Calculated properties

At the r2SCAN level, an O atom (neighbours Ga at 1.80 Å (which has 4 O), Ga at 1.90 Å (4 O), Zn at 2.01 Å (5 O); 3.42 Å from the defect) at an O vacancy holding two H (charge 0; as two H on metals; the missing O was bonded to 4 In; nearest metals In at 2.1 Å, In at 2.3 Å, In at 2.3 Å, In at 2.5 Å and Zn at 3.5 Å) in low-density non-crystalline InGaZnO4 (mass density 5.53 g/cm³) (remark: not checked against measurements; a learned potential made the glass; the structure isn't a minimum in HSE06; with the core hole its sign may differ) shows an O 1s BE shift (initial state only) vs. mean O BE of the defect-free film of -0.16 eV and an initial-state chemical shift of the O 1s XPS binding energy from the same atom's defect-free value of -0.45 eV.